First-principles data

RPBE ΔSCF on r2SCAN+rVV10 geometries gives a surface Mo atom (bonded to 10 Mo, and to C of the adsorbate; level with the adsorbate-free surface's top heavy atom) beside intact adsorbed CO on clean Mo(110) (at a coverage of 0.89/nm²) a binding energy of the Mo 3d5/2 photoemission line (zero at the Fermi level, calibrated using one measured line) of 227.76 eV and a binding energy offset of the molybdenum 3d5/2 photoemission peak from the substrate's own peak of -0.13 eV.